Simulation summary

chalcopyrite AISe (space group I$\bar{4}$2d) / HSE06 / computed E$_{gap}$ 0.93 eV; vs observed: band gap = 1.2 eV (chalcopyrite, direct)
Sn$_{4}$Pt$_{3}$Ni (space group P$\bar{3}$m1) / GGA-PBEsol / shear elastic modulus 50 GPa / Young's modulus 134 GPa
Hf3ZrTi5 (space group P-62m) / LDA / density 8.77 g/cc / decomposition energy (negative if stable) 15 meV per atom / electronic DOS g(E$_{F}$) 0.83 per eV per atom
Mg$_{2}$Cu$_{2}$Li$_{2}$PH$_{4}$Br$_{9}$ (space group P1) / r²SCAN / computed E$_{gap}$ 2.56 eV
TiCd$_{14}$Te$_{16}$ (space group P$\bar{4}$2m) / r2SCAN+rVV10 / incompressibility 37 GPa
CoSmGe$_{2}$ (space group Cmcm) / r²SCAN / incompressibility 114 GPa
hexagonal GaInO$_{3}$ / r²SCAN / incompressibility 198 GPa
Pd$_{6}$Eu$_{2}$Si(10$\bar{1}$1) surface (space group R$\bar{3}$m) / RPBE / RPBE molecular adsorption energy of CO$_{2}$ -0.50 eV
Zn2Ni11O13 (space group Immm) / r2SCAN+U / shear elastic modulus 102 GPa / Young's modulus 263 GPa
AlCu$_{3}$LiSbO$_{6}$(100) surface (space group C2) / r²SCAN / ionisation energy 4.90 eV
ZrSc$_{3}$O$_{6}$(20$\bar{1}$) surface (space group P2$_{1}$/m) / r²SCAN / surface formation energy 1.42 J m⁻²
MnGe (space group P63/mmc), (10-12) surface / r²SCAN / electron work function 4.85 eV
VAl$_{3}$N$_{4}$(10$\bar{1}$0) surface (space group P6$_{3}$/mmc) / r²SCAN / electron work function 3.10 eV
MgSnAs2 (space group P-4m2) / r²SCAN / computed E$_{gap}$ 0.34 eV
La8Sc8SbAsSe20Br2 (space group P1) / a fit to the RPA's screening (on r2SCAN's bands) / range-separation parameter μ 1.24 Å⁻¹
TiNb2Co2NiSi3 (space group P21/c), (20-1) surface, no spin / r²SCAN / surface formation energy 2.67 J m⁻²
LaNi5 (space group P6/mmm), (21-31) surface / LDA / surface formation energy 2.19 J m⁻²
IrAlO$_{4}$ (space group Cmmm) / HSE06 / V/N 9.8 Å^3/atom
AlCdLiP$_{2}$ (space group I2$_{1}$2$_{1}$2$_{1}$) / r²SCAN / magnetic moment per atom 0.00 μ_B/atom
In$_{2}$Hf$_{5}$B$_{8}$ (space group R$\bar{3}$m) / r²SCAN / heat of formation -0.88 eV/atom
BiCdO2Br (space group P4mm), (103) surface / r2SCAN+rVV10 / surface formation energy 0.57 J m⁻²
Sr5Ti4NbN10 (space group P4/n) / r2SCAN+rVV10 / incompressibility 135 GPa
InSc$_{3}$B$_{4}$Sb$_{2}$ (space group P$\bar{3}$m1) / r²SCAN / density 5.46 g/cc / cohesive energy per atom 5.06 eV/atom / electronic DOS g(E$_{F}$) 0.49 per eV per atom
RuVSi (space group Pnma) / r²SCAN / largest site-resolved magnetic moment 1.33 Bohr magnetons / volume magnetization μ$_{0M}$ 0.00 T / abs((N_↑ − N_↓)/(N_↑ + N_↓)) at E$_{F}$ 0.00 % / energy advantage of parallel spin alignment over the best alternative arrangement -62 meV per magnetic atom